Task: estimate the r²SCAN+rVV10 result for Mn2 Pd1 in #63.
Answer: net magnetic moment 0.00 μB per atom